First-principles data

With r2SCAN, we obtain for the (0001) surface of Pb6Zr15N10 (space group P-3m1) an adsorption energy of intact H₂O (r²SCAN) of -0.10 eV.